Simulation summary

* FePtPd14 intermetallic (Amm2, No. 38): PET-OMat-S (machine-learned potential) formation energy -0.03 eV per atom
* CdZn3Se2Te2 (Pmm2, No. 25): PBEsol formation energy -0.49 eV per atom
* triclinic rubrene (C42H28): HSE06+D3 (remark: doubtful) effective mass of electrons 4.76 m₀
* BaIn intermetallic (Cmcm, No. 63): HSE06 (remark: doubtful: it relaxed to a cell whose proportions differ from the given one's by over 8%) average volume per atom 41.4 Å^3/atom
* gold cobalt oxide (AuCoO2) (P6_3/mmc, No. 194): r²SCAN average volume per atom 10.9 Å^3/atom
* Cd4ZnSTeSe3 (C2): r²SCAN average volume per atom 28.0 Å^3/atom
* SnCd4Se4Te (R3m, No. 160), (0001) in-plane biaxial strain of +1.6%: PBEsol calculated band gap 0.00 eV
* GaScAl2N4 (I-4m2): HSE06 formation energy -1.15 eV per atom
* thallium vanadium fluoride (TlVF8) (Amm2, No. 38): evGW0@r2SCAN onset energy of strong light absorption (abs. coeff. 10/μm) 6.283 eV, 589 nm reflectivity 6.184 %, n(589 nm) 1.662, k (589 nm) 0.000, n(193 nm) 2.313, k (193 nm) 0.263
* tantalum vanadium boride (TaVB4) (Pmma, No. 51): MACE-MPA-0 (machine-learned potential) formation energy -0.70 eV per atom
* AgGaO2 (Pna21), +3.6% shear strain between [001] and [010]: r²SCAN onset energy of strong light absorption (abs. coeff. 10/μm) 3.258 eV, 589 nm reflectivity 13.16 %, n(589 nm) 2.100, k (589 nm) 0.249, n(193 nm) 1.943, k (193 nm) 0.704
* ScWMo4 (C2/m), +2% uniaxial strain along [001]: PET-MAD-S 1.6 (machine-learned potential) average volume per atom 16.6 Å^3/atom
* VNiSi3 (Cmmm): PET-OMat-S (machine-learned potential) (remark: doubtful: it relaxed to a cell whose proportions differ from the given one's by over 8%) formation energy -0.13 eV per atom
* MnCu2Ga intermetallic (Fm-3m, No. 225), relaxed from Fm-3m: rSCAN (remark: doubtful: it includes the strain energy of another functional's geometry) formation energy -0.15 eV per atom
* Ni2Ag2In5Bi intermetallic (P3m1, No. 156), (0001) in-plane biaxial strain of -3%: r2SCAN+rVV10 (remark: doubtful) N(E) within ~0.2 eV of EF 0.449 states/eV per atom, strain energy per atom 13.90 meV atom⁻¹
* BaFe2P4O14 (C2/c, No. 15): HSE06 (remark: not the ground state) largest local magnetic moment (spin contribution) 4.261 Bohr magnetons
* indium aluminum nitride (InAlN2) (P3m1, No. 156): evGW0@r2SCAN calculated band gap 2.34 eV; vs measured: Al0.5In0.5N (alloy, wurtzite, P63mc): optical gap 2.56 eV (film, sputtered on sapphire, degenerate n-type 10^20-10^21 cm-3, Burstein-Moss shifted)
* Be5Fe (F-43m), spins ferromagnetic: PBEsol cell parameter a 5.790 angstrom, density ρ 3.452 g cm⁻³, average nearest-neighbor distance ⟨dNN⟩ 2.155 angstrom; vs measured: Be5Fe (UNi5 type, F-43m): a = 5.884 Å; Be5Fe (phase not stated): density 3.289 g/cm³ (X-ray density)
* C4H6 (C2/m, No. 12), (001) in-plane biaxial strain of -1.5%: rVV10 effective mass of electrons 0.68 m₀
* Ta4Mo intermetallic (I4/m, No. 87): PET-OMat-S (machine-learned potential) formation energy -0.09 eV per atom
* Rb5AgO2Te (P4/mmm, No. 123): PBEsol effective mass of electrons 0.48 m₀
* HfPdNiGa intermetallic (F-43m, No. 216), fixed TiPdNiGa cell: LDA magnetic moment 0.00 μB/atom
* Zr2CrHf2Mn intermetallic (Cmcm, No. 63), fixed Zr2CrTi2Mn cell: HISS (remark: doubtful: it relaxed to a cell whose proportions differ from the given one's by over 8%) calculated band gap 0.00 eV
* CaAu4Sn intermetallic (F-43m, No. 216): PET-OMat-S (machine-learned potential) polycrystalline longitudinal elastic wave velocity vl 2.909 km/s, transverse sound velocity vt of the polycrystalline aggregate 1.169 km/s, Debye temperature from elastic constants 142.1 K
* SrPtSn2 intermetallic (Cmcm, No. 63): AM05 (remark: doubtful: it includes the strain energy of another functional's geometry) formation energy -0.72 eV per atom
* Cd2MgWO6 (P21/c): TPSS (remark: doubtful: it includes the strain energy of another functional's geometry) formation energy -1.86 eV per atom
* Cr6CSe2 (C2/m, No. 12): PBEsol+DMFT largest screened d-shell local moment in the paramagnetic phase 0.455 Bohr magnetons, maximum equal-time d-shell moment 2.020 Bohr magnetons, quasi-particle mass in units of the bare band mass 1.395
* D019 Ti3In (P63/mmc), +1% uniaxial strain along [1-100], other dimensions held: AM05 N(E) within ~0.2 eV of EF 1.001 states/eV per atom
* yttrium rhenium platinum silicide (Y2RePt3Si4) (P-4m2, No. 115), (001) in-plane biaxial strain of +1.5%: HISS calculated band gap 0.00 eV
* Zr4Ti4Ag3Hg intermetallic (I4mm, No. 107): SOGGA formation energy -0.10 eV per atom
* iron aluminum oxide (FeAlO4) (P2_1/c, No. 14): MACE-MPA-0 (machine-learned potential) (remark: not the ground state) softest optical mode frequency at q = 0 (negative if unstable) 124.2 cm^-1
* LaScPtPdZn4 (Amm2, No. 38): r²SCAN N(E) within ~0.2 eV of EF 0.561 states/eV per atom